Q: What does r²SCAN give for Cu5Zn5Ga2 (R-3m)?
A: The g(E_F) is 0.21 per eV per atom.